First-principles data

r2SCAN+rVV10 gives CO on OH/H-terminated Si(100)-(2×1), one of each per dimer, with the OH groups all on one side of the dimer row (coverage 0.85 per nm², reacted: its C on 2 Si, inserted into a surface bond, and in the surface 1 Si-Si bond opened) (remark: not checked against measurements; other products may be lower) an adsorption energy of the reacted state relative to the gas-phase molecule (negative if exothermic) of -0.48 eV.
r2SCAN+rVV10 gives ClF3* on m-HfO2(001) fluorinated with 7.6 bridging F per nm² (coverage 0.95 per nm², reacted: split into F2Cl (on O) and F (on Hf), 1 Cl-F bond opened) (remark: not checked against measurements; one of several forms of this termination; the surface is metastable, as it has a lower form; other products may be lower) an adsorption energy of the reacted state relative to the gas-phase molecule (negative if exothermic) of -1.83 eV.
RPBE-D3//r2SCAN+rVV10 predicts that atomic F adsorbed on α-cristobalite SiO2(101) with 2.4 OSiMe3 and 2.4 OH per nm² (coverage 0.61 per nm², reacted: on 1 Si, CH3 came loose from the slab, and in the surface 1 Si-C bond opened) (remark: not checked against measurements; one of several forms of this termination; other products may be lower) has an adsorption energy of the reacted state relative to the gas-phase molecule (negative if exothermic) of -3.30 eV.
rev-vdW-DF2//r2SCAN+rVV10 gives Si(OEt)4 adsorbed on bare rutile TiO2(110) (coverage 0.87 per nm², reacted: split into SiC6H15O3 (on O and Ti) and C2H5O (on Ti), 1 Si-O bond opened) (remark: not checked against measurements; depends on the slab's thickness; other products may be lower) an adsorption energy of the reacted state relative to the gas-phase molecule (negative if exothermic) of -2.45 eV.
rev-vdW-DF2//r2SCAN+rVV10 gives HfCl4 adsorbed on fluorinated α-Al2O3(1-102), with 8.2 terminal F and 8.2 bridging F per nm² (coverage 0.82 per nm², reacted: split into HfCl3 (on F) and Cl (on Al), 1 Hf-Cl bond opened) (remark: not checked against measurements; the surface is metastable, as it has a lower form; other products may be lower) an adsorption energy of the reacted state relative to the gas-phase molecule (negative if exothermic) of -1.77 eV.